Calculated properties

| crystal | symmetry | system | theory | remark | solute-vacancy binding energy (positive if they attract) [eV] |
|---|---|---|---|---|---|
| Ni3Si | Pm-3m | Sc migration by the vacancy mechanism, starting from Sc on Ni's site and a vacancy of Ni, whose lowest pair has Sc moved to Si's site | DFT-r2SCAN | not checked against measurements; the host rearranges differently round the pair and the lone vacancy | 0.66 |
| HfN | #225 | La diffusing by the vacancy mechanism, Hf-site substitutional–vacancy pair, vacancy also on the Hf site | DFT-r2SCAN | not checked against measurements | 0.04 |